Simulation summary

Crystal, Case, Theory, Remark, Result
wurtzite Al₀.₆₇Sc₀.₃₃N with 16.7% Y on the cation sublattice, "(0001)-oriented film at 0% biaxial strain, single Al₂₄Sc₁₆Y₈N₄₈ special quasirandom structure, lowest unconstrained polarization-switching path found for 48 formula units", r2SCAN+rVV10, -, cell volume per cation at the saddle point 25.10 Å3; transition-state c/a ratio 1.469; calculated band gap (at the transition state) 2.68 eV
"Sr+Ge co-substituted AlN in the zinc blende structure (cation site fractions: Sr 16.7%, Ge 16.7%)", "fully relaxed Al₃₂Sr₈Ge₈N₄₈ supercell, one special quasi-random structure", r2SCAN+rVV10, -, cell volume normalized per cation site 23.74 Å3
Hf₀.₅Zr₀.₅O₂ (polar orthorhombic Pca2₁) doped with Ga on 12.5% of the cation sublattice and charge-balanced by vacancies on 3.12% of O sites, "εxx = εyy = -2% referred to the polar phase's (001) plane, this phase's own lowest-energy orientation, one SQS realization, Hf₁₄Zr₁₄Ga₄O₆₂", r2SCAN+rVV10, -, cell volume normalized per cation site 33.32 Å3; mean of the two in-plane normal stresses (positive in tension) -0.3 GPa
wurtzite ZnO with Li on 4.17% of the cation sites and Sc on 4.17% of the cation sites, "stress-free, one quasi-random Zn44Li2Sc2O48 cell, uniform polarization reversal through the layered hexagonal structure", r2SCAN+rVV10, -, cell volume per cation at the saddle point 22.46 Å3; transition-state c/a ratio 1.300; calculated band gap (at the transition state) 1.48 eV
"layered hexagonal Al₀.₇₅Sc₀.₂₅N with Zr donors on 6.25% of the cation sublattice and compensating metal-site vacancies on 2.08% of it, flat layers imposed", "epitaxially strained to the (0001) plane of the wurtzite phase at -1% biaxial strain, single Al₃₂Sc₁₂Zr₃N₄₈ SQS", r2SCAN+rVV10, -, cell volume normalized per cation site 20.77 Å3; lattice parameter ratio c/a 1.407; mean of the two in-plane normal stresses (positive in tension) -26.6 GPa
"Ca-doped, O-deficient tetragonal ZrO₂ (P42/nmc) with Ca on 6.25% of cation sites and compensating vacancies on 3.12% of O sites", "εxx = εyy = +2% referred to the polar phase's (001) plane, this phase's own lowest-energy orientation, one SQS realization, Zr₃₀Ca₂O₆₂", r2SCAN+rVV10, "the tetragonal cell is distorted, and is tetragonal only on average", cell volume normalized per cation site 35.07 Å3; mean of the two in-plane normal stresses (positive in tension) 9.3 GPa
Li-Ti co-doped wurtzite AlN with 8.33% Li and 16.7% Ti on the cation sites, "0 GPa, one Al₃₆Ti₈Li₄N₄₈ quasirandom supercell, lowest of the unconstrained ferroelectric switching paths found, 48 formula units", r2SCAN+rVV10, -, cell volume per cation at the saddle point 21.74 Å3; transition-state c/a ratio 1.577; calculated band gap (at the transition state) 1.36 eV
wurtzite Zn0.67Mg0.33O with In on 12.5% of the cation sites and compensating vacancies on 6.25% of the cation sites, "stress-free, one quasi-random Zn23Mg16In6O48 cell", r2SCAN+rVV10, -, "cell volume normalized per cation site 23.82 Å3; lattice parameter ratio c/a 1.477; mean dimensionless internal parameter, u 0.4285"
polar Pca2₁ phase of ZrO₂ with 3.12 cat.% Mg and 6.25 cat.% Ta, "stress-free, one SQS (Zr₂₉Ta₂MgO₆₄), homogeneous switching, polar layers become spacers and spacers become polar", r2SCAN+rVV10, the band's highest image may be no saddle; another path to the same state is lower, cell volume per cation at the saddle point 36.18 Å3; calculated band gap (at the transition state) 4.67 eV
"wurtzite AlN with Y on 25% of the cation sites, with the dopants filling adjacent basal planes in turn", "stress-free, Al36Y12N48 cell, lowest unconstrained path found for polarization reversal in 48 formula units", r2SCAN+rVV10, -, cell volume per cation at the saddle point 24.30 Å3; transition-state c/a ratio 1.635; calculated band gap (at the transition state) 2.72 eV
o-HfO₂ (Pca2_1) anion-doped with Se on 1.56% of the anion sublattice, "mechanically free Hf₃₂O₆₃Se cell, single-domain switching by way of Pbcm, oxygen traversing the cation layers", r2SCAN+rVV10, -, cell volume per cation at the saddle point 32.81 Å3; calculated band gap (at the transition state) 3.71 eV
HfO₂ (polar orthorhombic Pca2₁) doped with Ba on 6.25% of the cation sublattice and charge-balanced by vacancies on 3.12% of O sites, "ε = -2% (biaxial), (111) film, Hf₃₀Ba₂O₆₂ SQS supercell, uniform P reversal, oxygen moving across the cation planes via a Pbcm structure", r2SCAN+rVV10, -, cell volume per cation at the saddle point 32.79 Å3; calculated band gap (at the transition state) 4.08 eV